DFT results

Calculations on a Si vacancy with added 3 H near the interface of SiO2 on Si(001) (model 3) (Si side of interface 1, d = 3.4 Å) with hybrid DFT (HSE06) (remark: one site in one model; includes a wider rearrangement of the stack; not checked against measurements) yield a binding energy (positive if bound) relative to 3 separate atoms of interstitial H 8.3 Å into the Si (Fermi level at the CBM of Si) of 5.77 eV.